First-principles data

[r2SCAN+rVV10] MnVTe4 (P2/m) (remark: metallic, and in good metals electrons carry most of the heat): bulk/shear modulus ratio = 2.12, longitudinal speed of sound = 3.01 km s⁻¹, transverse sound velocity = 1.62 km s⁻¹, average elastic wave velocity vm = 1.81 km s⁻¹, Debye temperature = 181 K, κph,min = 0.39 W m⁻¹ K⁻¹
[r²SCAN] Hf2IrSi2 (Immm): CIELAB lightness = 74, a* coordinate in CIELAB color space = 2, color parameter b* = 2, C* = 3